DFT results

Within PBEsol on r²SCAN geometries, one impact of a neutral 35 eV Ar atom on bare amorphous Al2O3 (θ = 0°, impact point 0.1 Å from the topmost atom, O, trajectory 0.10 Å from top-level O and 1.49 Å from Al lying 0.5 Å beneath the top, T = 0 K, at the instant of maximum force on the projectile) (remark: not checked against measurements; one trajectory, not a mean; a learned potential made the glass) is found to have a PE vs. resting slab + distant projectile of 11.72 eV. One impact of a neutral 25 eV He atom on bare W(100) (incident along the normal, on a line that passes 0.55 Å from W at the top and 1.49 Å from W 1.5 Å below the top, slab at 0 K, at the moment of the greatest force on the projectile) was studied in RPBE on r²SCAN geometries (remark: not checked against measurements; one trajectory, not a mean), where its PE vs. resting slab + distant projectile equals 18.92 eV.